Computed values

[WC] ZrTiNb2N2 in Pm: near-Fermi-level density of states (DOS, window half-width ≈ 0.2 eV) = 0.424 states/eV per atom
[r2SCAN+SOC] CoCu2In2 in P3m1, no. 156, pressure: 16 GPa: near-Fermi-level density of states (DOS, window half-width ≈ 0.2 eV) = 0.485 states/eV per atom, maximum local spin moment = 1.325 μB, maximum absolute local orbital moment = 0.105 μB
[r2SCAN+rVV10] Cr2Mn in Cmcm, no. 63, under biaxial strain of +1.6% in the (010) plane: near-Fermi-level density of states (DOS, window half-width ≈ 0.2 eV) = 1.085 states/eV per atom, strain energy per atom = 8.479 meV per atom, average in-plane normal stress (+ tensile, − compressive) = 7.497 GPa
[r2SCAN+SOC] AgInZn in P4/nmm, no. 129: near-Fermi-level density of states (DOS, window half-width ≈ 0.2 eV) = 0.254 states/eV per atom
[r2SCAN meta-GGA] CuMgPdSi in F-43m, no. 216: near-Fermi-level density of states (DOS, window half-width ≈ 0.2 eV) = 0.250 states/eV per atom, avg. Fermi velocity v_F = 10.11 10⁵ m/s
[DFT (PBEsol)] Ba2PdSr3 in Immm, no. 71: near-Fermi-level density of states (DOS, window half-width ≈ 0.2 eV) = 0.989 states/eV per atom, Hill shear modulus = 8.94 GPa, Young's modulus (Voigt–Reuss–Hill average) = 22.10 GPa, Hill-averaged Poisson ratio = 0.237, polycrystalline longitudinal sound velocity = 2.622 km/s, polycrystalline transverse sound velocity = 1.540 km/s
[HSE06 hybrid DFT] CdPt2Ru in P4/mmm, no. 123: near-Fermi-level density of states (DOS, window half-width ≈ 0.2 eV) = 0.497 states/eV per atom, avg. Fermi velocity v_F = 5.782 10⁵ m/s
[rVV10] SnSiC in P-3m1, +1.5% uniaxial strain along [1-100]: near-Fermi-level density of states (DOS, window half-width ≈ 0.2 eV) = 0.106 states/eV per atom
[HSE06 hybrid DFT] Cu2NbNi in P4mm, no. 99, keeping the MoNiCu2 lattice: near-Fermi-level density of states (DOS, window half-width ≈ 0.2 eV) = 0.445 states/eV per atom, avg. Fermi velocity v_F = 5.264 10⁵ m/s
[r2SCAN meta-GGA] LaCu2GeSi in I4mm: near-Fermi-level density of states (DOS, window half-width ≈ 0.2 eV) = 0.277 states/eV per atom, orientationally averaged unscreened plasma frequency = 4.940 eV, ab-plane unscreened plasma frequency = 4.898 eV, Drude plasma energy ħω_p along the c axis = 5.021 eV, orientationally averaged ρλ figure of merit = 15.62 10⁻¹⁶ Ω m², resistivity–mean free path product in the basal plane = 16.86 10⁻¹⁶ Ω m²
[HSE06 hybrid DFT] Ta2TiW in P4/mmm, no. 123: near-Fermi-level density of states (DOS, window half-width ≈ 0.2 eV) = 1.072 states/eV per atom, avg. Fermi velocity v_F = 4.824 10⁵ m/s
[r2SCAN meta-GGA] Ga2Na5 in R-3m, no. 166, keeping the Na5Sn2 lattice: near-Fermi-level density of states (DOS, window half-width ≈ 0.2 eV) = 0.464 states/eV per atom
[DFT (PBEsol)] Al2In3P4Sb in R3m: near-Fermi-level density of states (DOS, window half-width ≈ 0.2 eV) = 0.081 states/eV per atom
[r2SCAN meta-GGA] TaNbMo2 in F-43m: near-Fermi-level density of states (DOS, window half-width ≈ 0.2 eV) = 0.704 states/eV per atom, avg. Fermi velocity v_F = 6.738 10⁵ m/s, orientationally averaged unscreened plasma frequency = 8.025 eV, orientationally averaged ρλ figure of merit = 6.672 10⁻¹⁶ Ω m², total-energy difference E − E_P4/mmm = 79.34 meV per atom
[LDA (VWN)] Si2Zr in I4/mmm, no. 139: near-Fermi-level density of states (DOS, window half-width ≈ 0.2 eV) = 0.786 states/eV per atom, avg. Fermi velocity v_F = 4.703 10⁵ m/s
[DFT-LDA] CuGaHf2 in Fm-3m, no. 225: near-Fermi-level density of states (DOS, window half-width ≈ 0.2 eV) = 0.295 states/eV per atom